DFT results

At the r2SCAN shifted to the HSE06 gap level, SnAs2O7 (space group P21/c) shows a n_∞ of 1.73, a clamped-ion dielectric permittivity ε(∞) of 3.00, a refractive index at 589 nm of 1.76, a Δn (long-wavelength limit) of 0.018, a birefringence at 589 nm of 0.019 and a ν_d of 44.
At the r2SCAN+rVV10 shifted to the HSE06 gap level, BiAsO3 (space group P21/m) shows a n_∞ of 2.19, a clamped-ion dielectric permittivity ε(∞) of 4.79, a refractive index at 589 nm of 2.28, a Δn (long-wavelength limit) of 0.108, a birefringence at 589 nm of 0.131 and a ν_d of 18.
At the r2SCAN+U shifted to the HSE06 gap level, CrFeZnO4 spinel (space group Imma) shows a n_∞ of 2.13, a clamped-ion dielectric permittivity ε(∞) of 4.52, a refractive index at 589 nm of 2.21, a Δn (long-wavelength limit) of 0.008, a birefringence at 589 nm of 0.014 and a photon energy at which the direct absorption coefficient reaches 1 μm⁻¹ of 3.10 eV.
According to r2SCAN+rVV10 shifted to the HSE06 gap, Ca3AlSb3 (space group Cmce) has a n_∞ of 3.16, a clamped-ion dielectric permittivity ε(∞) of 9.98, a refractive index at 589 nm of 3.93, a Δn (long-wavelength limit) of 0.091, a birefringence at 589 nm of 0.227 and a photon energy at which the direct absorption coefficient reaches 1 μm⁻¹ of 1.54 eV.